{"compound": "C", "space_group": "Fd-3m", "system": "Y on C's site, charge +2, spin 3/2, about C3v symmetry, nucleus: C with 4 C at 1.51 to 1.57 Å and 1 Y at 2.39 Å, 1.51 Å from the atom with the most spin, mean of 3 alike", "method": "PBEsol on HSE06 geometries", "remark": "the ground state is unsure", "¹³C isotropic hyperfine parameter a_iso [MHz]": -3.12, "anisotropic ¹³C HFC A_aniso (A∥ = A_iso + 2A_aniso) [MHz]": 0.80, "spin-up minus spin-down electron count in the atom's Voronoi cell [electrons]": 0.016}
{"compound": "4H-SiC", "system": "Rh(Si), 4H polytype, charge -1, spin 1, on the hexagonal site of Si, about Cs symmetry, nucleus: C with 4 Si at 1.87 to 1.89 Å, 4.77 Å from the atom with the most spin, mean of 2 alike", "method": "DFT-HSE06", "remark": "the ground state is unsure", "¹³C isotropic hyperfine parameter a_iso [MHz]": 8.47, "anisotropic ¹³C HFC A_aniso (A∥ = A_iso + 2A_aniso) [MHz]": 0.78, "spin-up minus spin-down electron count in the atom's Voronoi cell [electrons]": 0.015, "s-projected spin magnetization within the atom's PAW sphere [electrons]": 0.003, "PAW-sphere p spin population of the atom [electrons]": 0.007}